First-principles data

1. Ba<sub>2</sub>OsC<sub>2</sub> in Fmmm: DFT-r2SCAN largest site-resolved magnetic moment 0.05 μ_B, magnetization 0.05 T, absolute DOS spin polarization at E<sub>F</sub> 10 %
2. ZrTiO<sub>3</sub> in Pca2<sub>1</sub>: r2SCAN+U largest site-resolved magnetic moment 0.82 μ_B, magnetization 0.00 T
3. YMnInO<sub>5</sub> in Pnma: r2SCAN+U (remark: the magnetic order is undecided) largest site-resolved magnetic moment 2.62 μ_B, magnetization 0.00 T, energy of the lowest non-ferromagnetic order relative to the ferromagnetic state 0.0 meV per magnetic atom
4. MnFeIn2O6 in R3m: r2SCAN+U (remark: the magnetic order is undecided) largest site-resolved magnetic moment 3.90 μ_B, magnetization 0.03 T, energy of the lowest non-ferromagnetic order relative to the ferromagnetic state -92 meV per magnetic atom
5. YSnVS<sub>5</sub> in C2/m: r2SCAN+rVV10 largest site-resolved magnetic moment 1.66 μ_B, magnetization 0.00 T, energy of the lowest non-ferromagnetic order relative to the ferromagnetic state -6 meV per magnetic atom
6. FeGa<sub>2</sub>Al<sub>6</sub> in P-62m: DFT-r2SCAN largest site-resolved magnetic moment 0.93 μ_B, magnetization 0.00 T, absolute DOS spin polarization at E<sub>F</sub> 0.00 %, energy of the lowest non-ferromagnetic order relative to the ferromagnetic state -18 meV per magnetic atom
7. HfTiMnNiSi<sub>2</sub> in P2<sub>1</sub>/m: r2SCAN+rVV10 largest site-resolved magnetic moment 2.83 μ_B, magnetization 0.00 T, absolute DOS spin polarization at E<sub>F</sub> 0.00 %, energy of the lowest non-ferromagnetic order relative to the ferromagnetic state -69 meV per magnetic atom
8. TaNb7Mn16Sn8 in Fm-3m: DFT-r2SCAN largest site-resolved magnetic moment 3.50 μ_B, magnetization 0.96 T, absolute DOS spin polarization at E<sub>F</sub> 34 %, energy of the lowest non-ferromagnetic order relative to the ferromagnetic state 174 meV per magnetic atom
9. ZnPtCrO3 in R-3m: r2SCAN+U (remark: the magnetic order is undecided) largest site-resolved magnetic moment 2.49 μ_B, magnetization 0.50 T, absolute DOS spin polarization at E<sub>F</sub> 2 %, energy of the lowest non-ferromagnetic order relative to the ferromagnetic state 0.0 meV per magnetic atom
10. TiVO<sub>4</sub> in C2/m: r2SCAN+U (remark: the magnetic order is undecided) largest site-resolved magnetic moment 0.72 μ_B, magnetization 0.17 T, energy of the lowest non-ferromagnetic order relative to the ferromagnetic state 0.0 meV per magnetic atom
11. Tl<sub>3</sub>FeI<sub>5</sub> in Ibam: r2SCAN+U+rVV10 largest site-resolved magnetic moment 3.58 μ_B, magnetization 0.00 T, energy of the lowest non-ferromagnetic order relative to the ferromagnetic state -1 meV per magnetic atom
12. MoRu<sub>2</sub>Cu in P4/mmm: DFT-r2SCAN largest site-resolved magnetic moment 0.46 μ_B, magnetization 0.18 T, absolute DOS spin polarization at E<sub>F</sub> 13 %, energy of the lowest non-ferromagnetic order relative to the ferromagnetic state 17.8 meV per magnetic atom
13. SrLaMnFeO<sub>6</sub> in R3: r2SCAN+U largest site-resolved magnetic moment 3.91 μ_B, magnetization 0.80 T, energy of the lowest non-ferromagnetic order relative to the ferromagnetic state 6 meV per magnetic atom
14. Cr2SnTe5 in P63/mmc: r2SCAN+rVV10 largest site-resolved magnetic moment 3.36 μ_B, magnetization 0.00 T, absolute DOS spin polarization at E<sub>F</sub> 0.00 %, energy of the lowest non-ferromagnetic order relative to the ferromagnetic state -11 meV per magnetic atom
15. Cu8In6RhSnO16 in P-1: DFT-r2SCAN (remark: the magnetic order is undecided) largest site-resolved magnetic moment 0.67 μ_B, magnetization 0.00 T, absolute DOS spin polarization at E<sub>F</sub> 0.00 %
16. LaVAl<sub>2</sub> in P6<sub>3</sub>/mmc: DFT-r2SCAN largest site-resolved magnetic moment 2.55 μ_B, magnetization 0.15 T, absolute DOS spin polarization at E<sub>F</sub> 30 %